First-principles data

With HISS, we obtain for a missing oxygen atom with 2 added fluorine atoms near the monolayer-WSe2/amorphous-Al2O3 interface (1.7 Å into the amorphous Al2O3 from interface 1) (remark: one site in one model; shallow levels aren't counted) a stable charge state q for all Fermi levels in the gap of the WSe2 monolayer of 0.00 e.